## 2H-CuGaO2 [P63/mmc, #194], at a temperature of 300 K
r2SCAN results
frequency at 50% cumulative lattice thermal conductivity: 64 1/cm
frequency at 90% cumulative lattice thermal conductivity: 200 1/cm

## YSnF7 [P21, #4]
r2SCAN results
static εr: 6.3

## BaCu4TiO(PO4)4 [P4212, #90], at a temperature of 600 K
r2SCAN results
cutoff frequency for 50% of the phonon heat transport in 100 nm grains: 56 1/cm
cutoff frequency for 90% of the phonon heat transport in 100 nm grains: 312 1/cm

## alpha-BaZn2As2, free carriers (electrons)
r2SCAN + SOC results
remark: The undoped crystal's own electrons and holes change the coefficient by 10 μV/K or more up to 10¹⁸ per cm³ at 600 K and up to 10¹⁹ at 900 K, and the second set's often at heavier doping and lower temperature too. Those values hang on the gap, and on giving electrons and holes the same relaxation time. r2SCAN usually makes a gap too narrow. HSE06 gives these bands a gap of 0.72 eV
peak thermoelectric power factor per relaxation time at 600 K for a thermopower magnitude of 100 μV/K or more: 13 ×10¹⁰ W/(m K² s)

## RbInW2O8 [P-3m1, #164]
r2SCAN results
formation energy: -2.25 eV/atom

## Cd3BeO4 [Pmn21, #31]
r2SCAN + SOC results
remark: The undoped crystal's own electrons and holes change the coefficient by 10 μV/K or more up to 10¹⁹ per cm³ at 900 K, and the second set's often at heavier doping and lower temperature too. Those values, of which some even have their sign reversed, hang on the gap, and on giving electrons and holes the same relaxation time. r2SCAN usually makes a gap too narrow. HSE06 gives these bands a gap of 1.84 eV
thermoelectric power of the undoped crystal at 600 K: -619 uV/K
thermoelectric power of the undoped crystal at 900 K: -426 uV/K

## CuPt-ordered InGaAs2 [R3m, #160]
r2SCAN+rVV10 results
F_vib(50 K): 29 meV/atom
F_vib(100 K): 24 meV/atom
F_vib(200 K): 3 meV/atom
F_vib(298 K): -29 meV/atom
F_vib(600 K): -171 meV/atom
F_vib(1000 K): -418 meV/atom

## KCa12Si4O18(SO4)2F [R-3m, #166]
r2SCAN results
static εr: 8.9

## low-temperature Mg2NiH4
r2SCAN results
u_rms(H) along a at 298 K: 0.179 angstrom
root-mean-square displacement of hydrogen atoms along b at 298 K: 0.169 angstrom
u_rms,∥c(H, 298 K): 0.174 angstrom

## Sn3(PO4)F3 [R3, #146], free carriers (electrons)
r2SCAN + SOC results
thermopower at 600 K for a doping level of 1e+18 cm⁻³: -762 uV/K
thermopower at 600 K for a doping level of 1e+19 cm⁻³: -563 uV/K
thermopower at 600 K for a doping level of 1e+20 cm⁻³: -365 uV/K
thermopower at 600 K for a doping level of 1e+21 cm⁻³: -172 uV/K

## SrCa2CuF8 [P-1, #2]
r2SCAN results
F_vib(50 K): 46 meV/atom
F_vib(100 K): 43 meV/atom
F_vib(200 K): 31 meV/atom
F_vib(298 K): 9 meV/atom
F_vib(600 K): -99 meV/atom
F_vib(1000 K): -300 meV/atom

## Cr3SnN [P-4m2, #115]
r2SCAN results
average second-order on-site IFC of Cr atoms: 128 N/m
average second-order on-site IFC of Sn atoms: 121 N/m
average second-order on-site IFC of N atoms: 206 N/m

## AgMn2InSe4 [I-42m, #121]
r2SCAN+rVV10 and HSE06 results
maximum e33 over all directions: 0.20 C m⁻²
maximum longitudinal piezoelectric strain coefficient: 5.4 pC/N
maximum shear piezoelectric response d_shear: 10.0 pC/N
absolute hydrostatic piezoelectric constant dh: 0.0 pC/N
longitudinal g_max: 68.1 mV m/N
maximum thickness-mode electromechanical coupling coefficient k_t²: 0.6 %

## BaSrGeO4 [P212121]
r2SCAN results
high-frequency dielectric constant: 3.39
lattice contribution to the static dielectric constant: 12.3
refractive index n: 1.84
double refraction: 0.037
sub-bandgap reflectance: 0.088
electronic dipole polarizability: 11.6 Å³ per formula unit

## Pt5AlP [P4/mmm, #123], free carriers (electrons)
HSE06 + SOC results
thermopower at 900 K for a doping level of 1e+18 cm⁻³: 1 uV/K
thermopower at 900 K for a doping level of 1e+19 cm⁻³: 1 uV/K
thermopower at 900 K for a doping level of 1e+20 cm⁻³: 0 uV/K
thermopower at 900 K for a doping level of 1e+21 cm⁻³: -11 uV/K

## FeCoP [Pnma, #62]
r2SCAN results
Fe-projected ⟨ωph⟩: 201 1/cm
Co-projected ⟨ωph⟩: 261 1/cm
P-projected ⟨ωph⟩: 360 1/cm

## PbYCuS3 [Pnma], at 300 K
r2SCAN results
a-axis lattice thermal conductivity of a single 100 nm grain: 0.69 W/m-K
grain-interior phonon thermal conductivity parallel to b at 100 nm grain size: 0.98 W/m-K
lattice thermal conductivity along the c axis within a single 100 nm grain: 0.31 W/m-K

## ZnSe [R3m], holes
r2SCAN + SOC results
(PF/τ)_max (300 K): 6.0 ×10¹⁰ W/(m K² s)
(PF/τ)_max (600 K): 16 ×10¹⁰ W/(m K² s)
(PF/τ)_max (900 K): 32 ×10¹⁰ W/(m K² s)

## Y3RhZn2 [Cmmm, #65]
r2SCAN results
RMS Fermi speed: 0.42 ×10⁶ m/s
ħω_ln: 12 meV
α²F(ω)/ω-weighted RMS phonon energy: 14 meV
product λ⟨ω²⟩ of electron-phonon coupling strength and mean-square phonon energy: 75 meV²
median phonon energy weighted by α²F(ω)/ω: 11 meV
phonon cutoff energy: 24 meV

## zincospiroffite (Zn2Te3O8), at a temperature of 300 K
r2SCAN results
a-axis lattice thermal conductivity of a single 100 nm grain: 1.7 W/m-K
grain-interior phonon thermal conductivity parallel to b at 100 nm grain size: 1.4 W/m-K
lattice thermal conductivity along the c axis within a single 100 nm grain: 1.7 W/m-K

## Tl2SiSe3 [P-1]
r2SCAN + SOC results
relaxation-time-normalized electrical conductivity of the undoped crystal along its most conductive axis at 900 K: 0.00055 ×10¹⁸ per Ω m s
intrinsic conductivity per relaxation time σ/τ at 900 K along the second most conductive axis: 0.00043 ×10¹⁸ per Ω m s
undoped electrical conductivity normalised by relaxation time τ (third principal axis, 900 K): 0.00028 ×10¹⁸ per Ω m s

## Ca(SCN)2 [C2/c]
r2SCAN results
average second-order on-site IFC of Ca atoms: 72 N/m
average second-order on-site IFC of C atoms: 754 N/m
average second-order on-site IFC of N atoms: 580 N/m
average second-order on-site IFC of S atoms: 234 N/m

## Pt2SeS3 [C2/m, #12], free carriers (electrons)
r2SCAN + SOC results
remark: The undoped crystal's own electrons and holes change the coefficient by 10 μV/K or more up to 10¹⁸ per cm³ at 900 K, and the second set's often at heavier doping and lower temperature too. Those values hang on the gap, and on giving electrons and holes the same relaxation time. r2SCAN usually makes a gap too narrow. HSE06 gives these bands a gap of 1.45 eV
(PF/τ)_max (300 K): 22 ×10¹⁰ W/(m K² s)
(PF/τ)_max (600 K): 58 ×10¹⁰ W/(m K² s)
(PF/τ)_max (900 K): 85 ×10¹⁰ W/(m K² s)

## Bi3SbTe6 [R-3m, #166], at a temperature of 300 K
r2SCAN+rVV10 results
κ-weighted median phonon group velocity for transport along the most conductive direction: 1.1 km/s
median τ of heat-carrying phonons along the κ_max direction: 21 ps